* ordered W0.25Mo0.75Te2 in Imm2, orthorhombic, (001) plane strained biaxially by -2.4%: optB88-vdW conduction-band effective mass 0.47 m₀
* caesium selenide in P6_3/mmc, hexagonal, P = 2 GPa: DFT (PBE) conduction-band effective mass 0.31 m₀